First-principles data

At the rev-vdW-DF2 level, the (110) surface of Au2Al [Fm-3m] (4.2 Å film) shows an electronic DOS in a window of about ±0.2 eV centered on the Fermi energy of 0.324 states/eV per atom.

According to MS-PBEl, Pd substituting for Si in B20 NiSi [P213] (1 in 16) (remark: doubtful: it includes the strain energy of another functional's geometry) has a substitutional energy of -1.63 eV.

According to PET-MAD-S 1.6 (machine-learned potential), Mg<sub>2</sub>AgInS<sub>4</sub> [Cm, No. 8] has an incompressibility of 53 GPa.

According to GGA-PBEsol, a (010)-oriented surface of Tl<sub>2</sub>PdHgCl<sub>6</sub> [C2/m, No. 12] (10.2 Å slab) has an EA of 4.90 eV.

According to PET-MAD-S 1.6 (machine-learned potential), TiPdSi [P-62m, No. 189] has an elastic stiffness c44 of 97.87 GPa, a Poisson's ratio (Hill) of 0.289, a v<sub>L</sub> (polycrystal) of 6.398 km s⁻¹, a transverse sound velocity v<sub>t</sub> of the polycrystalline aggregate of 3.483 km s⁻¹ and an elastic Debye temperature θ<sub>D</sub> of 471.9 K.

According to r2SCAN+D3(BJ), a neutral Si vacancy in V<sub>4</sub>C<sub>2</sub>Si [Cmcm, No. 63] (periodic cell with 42 atoms) has an electronic DOS in a window of about ±0.4 eV centered on the Fermi energy of 0.587 states/eV per atom.

At the HSE level, a neutral Se vacancy (site 2 of 2) in Pb<sub>8</sub>S<sub>4</sub>Se<sub>3</sub>Te [P-1, No. 2] (periodic cell with 32 atoms) shows a calculated widest DOS gap near the Fermi level E<sub>F</sub> of 0.426 eV and a calculated E<sub>gap</sub> (HOMO-LUMO) of 0.426 eV.

According to SevenNet-l3i5 (machine-learned potential), RbMn<sub>2</sub>Cr<sub>3</sub>S<sub>8</sub> [Cm, No. 8] has a cell volume per atom of 18.9 A^3/atom.